Calculated properties

Q: What does DFT-LDA give for the (10-10) surface plane of hexagonal CrPTi (P-62m) (slab thickness = 11.0 Å) (remark: doubtful)?
A: The density of states N(E) averaged over approximately EF ± 0.2 eV is 0.782 states/eV per atom.

Q: What does PET-MAD-S 1.6 (machine-learned potential) give for a W-on-Nb substitution in hexagonal NbAs (niobium arsenide) (P-6m2) (1 out of 18)?
A: The ΔE_sub is 1.7 eV.